Computed values

Interstitial O (charge -2; 3.2 Å into the amorphous Si3N4 from the interface; nearest its centre are O at 0.0 Å, Si at 1.6 Å and Si at 1.7 Å) in a stack of SiO2 on Si3N4 was studied in PBEsol on HSE06 geometries (remark: atoms' shifts narrowly missed their lab check; one small model of the interface; not converged with the cell's size), where its defect-induced initial-state Si 2p CLS of a single atom at 1.6 Å from the centre of the defect equals -1.15 eV, its defect-induced initial-state Si 2p CLS of a single atom at 1.7 Å from the centre of the defect equals -1.36 eV, its defect-induced initial-state N 1s CLS of a single atom at 2.4 Å from the centre of the defect equals -1.39 eV, its initial-state N 1s core-electron binding energy shift (ΔCEBE) induced by the defect on one atom lying 2.6 Å from its centre, the lower in value of 2 classes at that radius equals -1.21 eV, its defect-induced initial-state N 1s binding-energy shift for one atom 2.6 Å from the defect center (higher-valued of 2 site types at that distance) equals -1.10 eV and its initial-state N 1s core-electron binding energy shift (ΔCEBE) induced by the defect on one atom lying 2.7 Å from its centre, the lower in value of 2 classes at that radius equals -2.94 eV.